Computed values

CN-terminated C-face 3C-SiC(111) under +1% strain | VASP (HSE06) | IE: 11.9 eV | E_ea: 9.74 eV
LaScAu (Pnma) | r²SCAN | mean atomic volume: 26 Å^3/atom
h-ZrRuP (P-62m) | r²SCAN | mean atomic volume: 15 Å^3/atom
(001) ZrTe surface (P4/nmm) | GGA-PBE | surface energy σ: 0.1 J/m2
30 µm of 3C-BN, doped to 2e15 cm⁻³ | PBE bands corrected to HSE06 with PBE electron-phonon scattering, in energy-diffusion and device equations | V_BR: 8920 V
BaGaSnF7 (P-1) | r²SCAN | formation enthalpy: -3.2 eV atom⁻¹
Co2CuGa4 (R-3m) | r²SCAN | mean atomic volume: 13 Å^3/atom
NaMgIrH6 (F-43m) | HSE06 | calculated bandgap energy: 4.7 eV